monoclinic Cs5Bi3B2S10 (space group No. 10) | HSE06 | calculated least direct gap 2.34 eV
LiYB4 (space group Cmmm) | r2SCAN | density 3.77 g/cm³ | energy above competing phases 99 meV/atom | cohesive energy 5.53 eV/atom | states at Fermi level 0.29 per eV per atom
monoclinic (SBr2)(POBr2Cl) (space group No. 11) | r²SCAN+D4 | formation energy -0.56 eV/atom
orthorhombic KCuCoS2 (space group No. 66) | r2SCAN | formation energy -0.75 eV/atom
orthorhombic LiVN2 (space group No. 43) | r²SCAN+rVV10 | net magnetic moment 0.00 μB/atom
triclinic ReO(PO4) (space group No. 2) | r2SCAN | shear modulus 40 GPa | Young's modulus 103 GPa
Ti2Cu4Sn3 (space group P3m1) | r2SCAN | bulk modulus 108 GPa
rhombohedral BaRh2Zn (space group No. 166) | r2SCAN | net magnetic moment 0.00 μB/atom